DFT results

LiCa2Pt (Fm-3m, no. 225); r2SCAN; calculated density: 5.12 g/cm³; formation energy with respect to competing phases: 83 meV atom⁻¹; cohesive energy Ec: 3.40 eV per atom; electronic density of states at the Fermi level N(EF): 0.66 per eV per atom
Heusler Ru2NbGa; r2SCAN+rVV10; calculated density: 10.46 g/cm³; cohesive energy Ec: 6.39 eV per atom; electronic density of states at the Fermi level N(EF): 0.044 per eV per atom